DFT results

Task: estimate the GGA-PBE result for the (110) surface plane of LiTiO₂ (P4/mmm) (4.2 Å thick layer).
Answer: mean density of states in a window of roughly ±0.2 eV centred on E_F 0.356 states/eV per atom

Q: What does PBE+D3(BJ) give for SnCuO₂ (P4mm)?
A: The mean density of states in a window of roughly ±0.2 eV centred on E_F is 0.461 states/eV per atom and the mean Fermi speed is 3.225 10⁵ m/s.

Q: What does GGA-PBE give for the (110) surface plane of Al₂Ru (Fm3̄m) (12.2 Å thick layer)?
A: The mean density of states in a window of roughly ±0.2 eV centred on E_F is 0.431 states/eV per atom.

Q: What does r²SCAN give for the (111) surface of AcH2 (Fm-3m) (13.5 Å film)?
A: The mean density of states in a window of roughly ±0.2 eV centred on E_F is 0.304 states/eV per atom.

Task: estimate the GGA-PBEsol result for the (110) surface plane of D03 Fe₃Ga (8.0 Å thick layer).
Answer: mean density of states in a window of roughly ±0.2 eV centred on E_F 0.914 states/eV per atom, electron spin polarization in an energy window around E_F -42.11 % and largest on-site spin moment 2.492 μ_B

Task: estimate the r²SCAN result for AuCuSnBi (P3m1).
Answer: mean density of states in a window of roughly ±0.2 eV centred on E_F 0.425 states/eV per atom and mean Fermi speed 8.452 10⁵ m/s

Q: What does GGA-PBEsol give for the (112̄0) surface plane of HfNb₂VC₄ (R3m) (6.3 Å thick layer)?
A: The mean density of states in a window of roughly ±0.2 eV centred on E_F is 0.452 states/eV per atom.

Q: What does PBEsol+D3(BJ) give for Ga₂NP (P3m1)?
A: The mean density of states in a window of roughly ±0.2 eV centred on E_F is 0.080 states/eV per atom.

Q: What does GGA-PBEsol give for the (110) surface plane of HfTiSi₂ (Pmc2₁) (9.0 Å thick layer)?
A: The mean density of states in a window of roughly ±0.2 eV centred on E_F is 0.739 states/eV per atom.

Task: estimate the GGA-PBE result for the (100) surface plane of TiTaSi₂ (Immm) (7.1 Å thick layer).
Answer: mean density of states in a window of roughly ±0.2 eV centred on E_F 0.650 states/eV per atom

Q: What does r²SCAN give for the (110) surface plane of body-centered cubic elemental potassium (3.7 Å thick layer)?
A: The mean density of states in a window of roughly ±0.2 eV centred on E_F is 0.704 states/eV per atom.

Q: What does GGA-PBE give for a (111)-oriented slab of nickel disilicide (approx. thickness 9 Å, Pt instead of the outermost Si)?
A: The mean density of states in a window of roughly ±0.2 eV centred on E_F is 0.440 states/eV per atom.